Simulation summary

| Crystal | Space group | Case | Method | QTAIM charge of the Mn atom with the defect in the +3 charge state [e] | QTAIM charge of the Mn atom with the defect in the +2 charge state [e] | QTAIM charge of the Mn atom with the defect in the +1 charge state [e] |
|---|---|---|---|---|---|---|
| tetragonal PbTiO3 | P4mm, No. 99 | Mn_i | r2SCAN | 1.62 | 1.33 | 1.27 |